- TaNb2VN4 (P3m1): HSE (remark: doubtful: it includes the strain energy of another functional's geometry) enthalpy of formation -1.24 eV per atom
- AuMnSc$_2$C (#123), at 6 GPa: r²SCAN (remark: not the ground state) lowest zone-centre optic mode frequency (negative when imaginary) 83.29 cm-1
- ordered Ga$_{0.25}$Al$_{0.75}$P$_{0.25}$As$_{0.75}$ (#38), +3% biaxial strain in the (001) plane, other dimensions held: DFT-LDA computed band gap E$_g$ 0.79 eV
- Hf2ZrPb3 (Cmmm): PET-OMat-S (machine-learned potential) V/N 24.0 Å^3/atom
- Cs<sub>2</sub>K<sub>2</sub>ZnP<sub>2</sub> (R-3m), under biaxial strain of +1.5% in the (11-20) plane: WC V/N 38.0 Å^3/atom
- Ag$_2$V$_2$C (#166): GGA-PBEsol (remark: without LO-TO splitting) maximum zone-center phonon frequency (no LO-TO splitting) 740 cm-1
- Cd4Se3Te (Pm): PET-OMat-S+D3(BJ) (machine-learned potential) enthalpy of formation -0.49 eV per atom
- BaSrPt2Ge6 (Amm2): r²SCAN enthalpy of formation -0.66 eV per atom
- Lu2Ge2O7 (C2/m), on the lattice of Lu2Si2O7: r²SCAN (remark: without LO-TO splitting) maximum zone-center phonon frequency (no LO-TO splitting) 1043 cm-1
- InAuCs$_2$H$_6$ (#8): r²SCAN V/N 22.0 Å^3/atom
- InRu$_2$Y$_3$ (#123): GGA-PBEsol enthalpy of formation -0.39 eV per atom
- ordered MgSnP$_{0.5}$As$_{1.5}$ (#5): HSE effective mass of electrons 0.11 mₑ
- CdCuAgSiSe$_4$ (#82): r²SCAN enthalpy of formation -0.45 eV per atom
- Au$_3$Cs$_3$P$_2$ (#166): SCAN0 computed direct band gap 2.710 eV
- In$_2$CdZr (#123): r²SCAN enthalpy of formation -0.33 eV per atom
- HfTaWMo (Pmmm), on the lattice of TiTaWMo: HSE computed band gap E$_g$ 0.00 eV